Calculated properties

GaAl2PdSr2 in #187 / PBEsol / B_0 49 GPa
InPdY in #189 / r2SCAN / D(E) averaged from about 0.2 eV below to about 0.2 eV above E_F 0.636 states/eV per atom
TiGeO4 in #119, (001) in-plane biaxial strain of -1% / HSE06+BSE / binding energy of the first direct exciton 0.439 eV / E_opt (first bright exciton) 3.894 eV / BSE refractive index at 589 nm 2.320
Ta2NbV2N5 in P3m1 / PBEsol / lowest ω_opt(Γ) (< 0 if imaginary) 92.77 cm-1